Simulation summary

AlBi2IS4 (#12), biaxially strained by +2% in the (001) plane by hybrid DFT (HSE06) -> calculated lowest direct bandgap 2.265 eV, median optical excitation energy 4.689 eV
K2P2Rb2Zn (#166), +1.2% [1-100] uniaxial strain by hybrid DFT (HSE06) -> calculated lowest direct bandgap 1.618 eV, strain energy Es 0.363 meV atom⁻¹, uniaxial stress σ (positive in tension) 0.278 GPa